Computed values

| Crystal | System | Functional | Remark | Mixing enthalpy ΔH_mix with respect to Ga2SeS and Al2SeS in the same 2D structure [meV per atom] |
|---|---|---|---|---|
| Ga2Al4Se3S3 | 2D sheet | PET-OMAD-S (machine-learned potential) | - | -0.057 |
| GaAl5Se3S3 | 2D sheet | PET-OMAD-S (machine-learned potential) | - | 3.299 |
| Ga4Al2Se3S3 | 2D sheet | RPBE | doubtful: it includes the strain energy of another functional's geometry | -0.718 |
| AlGaSeS | sheet | PBE+D3 | - | -31.51 |